First-principles data

amorphous SiO$_2$ surface bearing 4.1 OH groups per nm², reaction O-[C5H13O2Si]* + Mo(NtBu)2(NMe2)2 → O-Mo(NtBu)2(NMe2)* + [C5H13O2Si]NMe2 (Mo(NtBu)2(NMe2)2 = bis(tert-butylimido)bis(dimethylamido)molybdenum) at a full inhibitor layer of trimethoxy(propyl)silane (bound by Si(nPr)(OMe)3 + H* → SiC5H13O2* + CH4O; 2.8 per nm²), less one molecule per cell,, lateral cell area 1.45 nm², under 10 Pa of gas by transition-state theory on rev-vdW-DF2//r2SCAN+rVV10 (remark: not checked against measurements; an unconfirmed saddle; one patch of a glass that a learned potential made; the separated products may be too high; the slab has a lower form; with estimated vibrations) => log10(r$_{net}$ / s⁻¹) per site at 150 °C, competing reactions neglected -26.9, log10(r$_{net}$ / s⁻¹) per site at 250 °C, competing reactions neglected -22.9, log10(r$_{net}$ / s⁻¹) per site at 350 °C, competing reactions neglected -20.2
amorphous Si3N4 with 4.3 NH2 and 4.3 NH per nm², reaction C3H7Cl2Si* + H* → C3H8 + Cl2Si* at a full inhibitor layer of trichloro(propyl)silane (bound by Si(nPr)Cl3 + H* → SiC3H7Cl2* + HCl; 2.6 per nm²), 1.16 nm² cell by transition-state theory on ωB97M-V//r2SCAN+rVV10 (remark: r2SCAN+rVV10 missed its lab check on layers' densities and losses; its edge-sharing tetrahedra may be unusually reactive; one patch of a glass that a learned potential made; the loss may only thin the layer; the slab has a lower form; with estimated vibrations) => log10(r$_{net}$ / s⁻¹) per site at 150 °C, competing reactions neglected -27.9, log10(r$_{net}$ / s⁻¹) per site at 250 °C, competing reactions neglected -20.0, log10(r$_{net}$ / s⁻¹) per site at 350 °C, competing reactions neglected -14.6, log10(r$_{net}$ / s⁻¹) per site at 450 °C, competing reactions neglected -10.7